Computed values

At the SevenNet-0 (machine-learned potential) level, orthorhombic Ta<sub>3</sub>Nb<sub>5</sub>Pb (Imm2, #44) shows an arithmetic mean of the Voigt and Reuss shear moduli of 17.96 GPa, a VRH-averaged elastic modulus E of 51.87 GPa, a frequency of the highest optical mode at Γ in the computed cell of 168.2 cm⁻¹, a formation energy referenced to the I4/mmm phases of Nb<sub>8</sub>Pb and Ta<sub>8</sub>Pb of -9.104 meV/atom, a polycrystalline Poisson's ratio ν (Hill average) of 0.444 and a polycrystalline longitudinal sound velocity of 3.869 km/s. At the PBEsol level, monoclinic MgSn<sub>5</sub>Te<sub>6</sub> (C2/m, #12) shows an arithmetic mean of the Voigt and Reuss shear moduli of 26.91 GPa, a VRH-averaged elastic modulus E of 67.80 GPa, a polycrystalline Poisson's ratio ν (Hill average) of 0.260, a polycrystalline longitudinal sound velocity of 3.624 km/s, a polycrystalline transverse sound velocity of 2.065 km/s and a Θ<sub>D</sub> (elastic) of 219.1 K. At the SevenNet-0 (machine-learned potential) level, cubic MnNiSn (F-43m, #216) shows an arithmetic mean of the Voigt and Reuss shear moduli of 21.15 GPa, a VRH-averaged elastic modulus E of 58.52 GPa, an elastic stiffness constant C<sub>11</sub> of 113.2 GPa, an elastic stiffness constant C<sub>12</sub> of 69.09 GPa, an elastic stiffness constant C<sub>44</sub> of 20.57 GPa and a polycrystalline Poisson's ratio ν (Hill average) of 0.384. At the SevenNet-l3i5+D3(BJ) (machine-learned potential) level, monoclinic Cd<sub>3</sub>ZnS<sub>3</sub>Se (Cm, #8) shows an arithmetic mean of the Voigt and Reuss shear moduli of 13.78 GPa, a VRH-averaged elastic modulus E of 38.35 GPa, a polycrystalline Poisson's ratio ν (Hill average) of 0.391, a polycrystalline longitudinal sound velocity of 3.975 km/s, a polycrystalline transverse sound velocity of 1.680 km/s and a Θ<sub>D</sub> (elastic) of 194.6 K. At the PET-OMat-S (machine-learned potential) level, cubic HfFe<sub>4</sub>Ni (F-43m, #216) shows an arithmetic mean of the Voigt and Reuss shear moduli of 76.12 GPa, a VRH-averaged elastic modulus E of 195.0 GPa, an elastic stiffness constant C<sub>11</sub> of 238.4 GPa, an elastic stiffness constant C<sub>12</sub> of 103.3 GPa, an elastic stiffness constant C<sub>44</sub> of 82.41 GPa and a frequency of the highest optical mode at Γ in the computed cell of 361.9 cm⁻¹. According to r²SCAN, BeSiP2 (I-42d) has an arithmetic mean of the Voigt and Reuss shear moduli of 76.40 GPa, a VRH-averaged elastic modulus E of 182.6 GPa, an elastic stiffness constant C<sub>11</sub> of 175.3 GPa, an elastic stiffness constant C<sub>12</sub> of 59.52 GPa, an elastic stiffness constant C<sub>13</sub> of 61.96 GPa and an elastic stiffness constant C<sub>33</sub> of 179.9 GPa. At the PET-OMat-S (machine-learned potential) level, rhombohedral ZrTaCo<sub>3</sub>Ni (R3m, #160) shows an arithmetic mean of the Voigt and Reuss shear moduli of 88.10 GPa, a VRH-averaged elastic modulus E of 228.7 GPa, a frequency of the highest optical mode at Γ in the computed cell of 342.8 cm⁻¹, a formation energy referenced to the F-43m phases of ZrTaCo<sub>4</sub> and ZrTaNi<sub>4</sub> of -2.578 meV/atom, a polycrystalline Poisson's ratio ν (Hill average) of 0.298 and a polycrystalline longitudinal sound velocity of 5.365 km/s. At the PET-OMat-S (machine-learned potential) level, tetragonal HgMoIr<sub>2</sub> (P4/mmm, #123) shows an arithmetic mean of the Voigt and Reuss shear moduli of 75.81 GPa, a VRH-averaged elastic modulus E of 202.5 GPa, an elastic stiffness constant C<sub>11</sub> of 362.8 GPa, an elastic stiffness constant C<sub>12</sub> of 114.0 GPa, an elastic stiffness constant C<sub>13</sub> of 155.8 GPa and an elastic stiffness constant C<sub>33</sub> of 275.8 GPa. At the EAM (force field) level, orthorhombic Ti<sub>2</sub>WCo (Cmmm, #65) shows an arithmetic mean of the Voigt and Reuss shear moduli of 63.04 GPa, a VRH-averaged elastic modulus E of 167.9 GPa, an elastic stiffness constant C<sub>11</sub> of 224.1 GPa, an elastic stiffness constant C<sub>12</sub> of 133.5 GPa, an elastic stiffness constant C<sub>13</sub> of 147.3 GPa and an elastic stiffness constant C<sub>33</sub> of 194.2 GPa. According to PET-OMat-S (machine-learned potential), rhombohedral LaYBi<sub>2</sub> (R-3m, #166) has an arithmetic mean of the Voigt and Reuss shear moduli of 23.62 GPa, a VRH-averaged elastic modulus E of 60.96 GPa, an elastic stiffness constant C<sub>11</sub> of 79.46 GPa, an elastic stiffness constant C<sub>12</sub> of 28.15 GPa, an elastic stiffness constant C<sub>13</sub> of 38.98 GPa and an elastic stiffness constant C<sub>33</sub> of 65.73 GPa. At the MACE-MPA-0 (machine-learned potential) level, monoclinic Ca<sub>3</sub>MgTi<sub>4</sub>O<sub>12</sub> (Pm, #6) shows an arithmetic mean of the Voigt and Reuss shear moduli of 74.89 GPa, a VRH-averaged elastic modulus E of 190.0 GPa, a frequency of the highest optical mode at Γ in the computed cell of 796.2 cm⁻¹, a polycrystalline Poisson's ratio ν (Hill average) of 0.269, a polycrystalline longitudinal sound velocity of 7.813 km/s and a polycrystalline transverse sound velocity of 4.393 km/s. At the PET-OMAD-S (machine-learned potential) level, HfTi2MoN4 (P-3m1) shows an arithmetic mean of the Voigt and Reuss shear moduli of 160.6 GPa, a VRH-averaged elastic modulus E of 403.1 GPa, an elastic stiffness constant C<sub>11</sub> of 444.0 GPa, an elastic stiffness constant C<sub>12</sub> of 116.3 GPa, an elastic stiffness constant C<sub>13</sub> of 209.0 GPa and an elastic stiffness constant C<sub>33</sub> of 563.1 GPa. At the LDA level, cubic antiperovskite Sr<sub>3</sub>NBi shows an arithmetic mean of the Voigt and Reuss shear moduli of 43.65 GPa, a VRH-averaged elastic modulus E of 103.1 GPa, an elastic stiffness constant C<sub>11</sub> of 115.1 GPa, an elastic stiffness constant C<sub>12</sub> of 23.38 GPa, an elastic stiffness constant C<sub>44</sub> of 42.24 GPa and a polycrystalline Poisson's ratio ν (Hill average) of 0.181. According to PET-OMAD-S (machine-learned potential), orthorhombic Au<sub>2</sub>Ag<sub>3</sub>Cu<sub>2</sub> (Cmmm, #65) has an arithmetic mean of the Voigt and Reuss shear moduli of 38.56 GPa, a VRH-averaged elastic modulus E of 105.6 GPa, a polycrystalline Poisson's ratio ν (Hill average) of 0.369, a polycrystalline longitudinal sound velocity of 3.768 km/s, a polycrystalline transverse sound velocity of 1.714 km/s and a Θ<sub>D</sub> (elastic) of 231.9 K. According to r2SCAN+D3(BJ), monoclinic Bi<sub>2</sub>Te<sub>2</sub>Se (Cm, #8) has an arithmetic mean of the Voigt and Reuss shear moduli of 15.51 GPa, a VRH-averaged elastic modulus E of 39.33 GPa, a formation energy referenced to the R3m phases of Bi<sub>2</sub>Te<sub>3</sub> and Bi<sub>2</sub>Se<sub>3</sub> of 11.54 meV/atom and a polycrystalline Poisson's ratio ν (Hill average) of 0.268. At the LDA level, monoclinic Pb<sub>2</sub>CdSnTe<sub>4</sub> (P2/m, #10) shows an arithmetic mean of the Voigt and Reuss shear moduli of 24.95 GPa, a VRH-averaged elastic modulus E of 64.43 GPa and a polycrystalline Poisson's ratio ν (Hill average) of 0.291. At the PET-MAD-S 1.6 (machine-learned potential) level, Ca2RhGeSn (C2/m) shows an arithmetic mean of the Voigt and Reuss shear moduli of 32.50 GPa, a VRH-averaged elastic modulus E of 81.90 GPa, a polycrystalline Poisson's ratio ν (Hill average) of 0.260, a polycrystalline longitudinal sound velocity of 4.363 km/s, a polycrystalline transverse sound velocity of 2.485 km/s and a Θ<sub>D</sub> (elastic) of 286.6 K. According to PET-MAD-S 1.6 (machine-learned potential), Sc6Sb5Te (C2/m) has an arithmetic mean of the Voigt and Reuss shear moduli of 35.99 GPa, a VRH-averaged elastic modulus E of 90.80 GPa, a polycrystalline Poisson's ratio ν (Hill average) of 0.262, a polycrystalline longitudinal sound velocity of 4.532 km/s, a polycrystalline transverse sound velocity of 2.575 km/s and a Θ<sub>D</sub> (elastic) of 289.0 K. According to r²SCAN, tetragonal Al<sub>4</sub>NPAs<sub>2</sub> (I-42m, #121) has an arithmetic mean of the Voigt and Reuss shear moduli of 58.49 GPa, a VRH-averaged elastic modulus E of 147.3 GPa, an elastic stiffness constant C<sub>11</sub> of 156.0 GPa, an elastic stiffness constant C<sub>12</sub> of 75.74 GPa, an elastic stiffness constant C<sub>13</sub> of 76.31 GPa and an elastic stiffness constant C<sub>33</sub> of 148.3 GPa. According to SevenNet-l3i5 (machine-learned potential), W6Mo (I4/mmm) has an arithmetic mean of the Voigt and Reuss shear moduli of 84.93 GPa, a VRH-averaged elastic modulus E of 233.7 GPa, an elastic stiffness constant C<sub>11</sub> of 437.6 GPa, an elastic stiffness constant C<sub>12</sub> of 251.8 GPa, an elastic stiffness constant C<sub>13</sub> of 252.4 GPa and an elastic stiffness constant C<sub>33</sub> of 437.4 GPa. At the PBEsol level, monoclinic Ag<sub>2</sub>PdF<sub>4</sub> (P2<sub>1</sub>/c, #14) shows an arithmetic mean of the Voigt and Reuss shear moduli of 11.18 GPa, a VRH-averaged elastic modulus E of 31.60 GPa, a polycrystalline Poisson's ratio ν (Hill average) of 0.413, a polycrystalline longitudinal sound velocity of 3.352 km/s and a polycrystalline transverse sound velocity of 1.291 km/s. At the PET-OMat-S (machine-learned potential) level, monoclinic Hg<sub>2</sub>MgZn<sub>7</sub>Se<sub>2</sub>Te<sub>8</sub> (Cm, #8) shows an arithmetic mean of the Voigt and Reuss shear moduli of 18.10 GPa, a VRH-averaged elastic modulus E of 47.19 GPa, a frequency of the highest optical mode at Γ in the computed cell of 244.6 cm⁻¹, a formation energy referenced to the R3m phases of HgZn<sub>4</sub>SeTe<sub>4</sub> and HgMg<sub>4</sub>SeTe<sub>4</sub> of -12.81 meV/atom, a polycrystalline Poisson's ratio ν (Hill average) of 0.304 and a polycrystalline longitudinal sound velocity of 3.360 km/s. At the MACE-MPA-0 (machine-learned potential) level, tetragonal Y<sub>2</sub>Pd<sub>5</sub>Ge<sub>2</sub> (P4/mmm, #123) shows an arithmetic mean of the Voigt and Reuss shear moduli of 38.03 GPa, a VRH-averaged elastic modulus E of 102.7 GPa, an elastic stiffness constant C<sub>11</sub> of 152.7 GPa, an elastic stiffness constant C<sub>12</sub> of 78.39 GPa, an elastic stiffness constant C<sub>13</sub> of 101.5 GPa and an elastic stiffness constant C<sub>33</sub> of 167.2 GPa. At the MACE-MPA-0 (machine-learned potential) level, rhombohedral Sc<sub>4</sub>In<sub>3</sub>AlN<sub>8</sub> (R3m, #160) shows an arithmetic mean of the Voigt and Reuss shear moduli of 110.9 GPa, a VRH-averaged elastic modulus E of 278.5 GPa, an elastic stiffness constant C<sub>11</sub> of 366.5 GPa, an elastic stiffness constant C<sub>12</sub> of 131.1 GPa, an elastic stiffness constant C<sub>13</sub> of 88.89 GPa and an elastic stiffness constant C<sub>33</sub> of 363.0 GPa.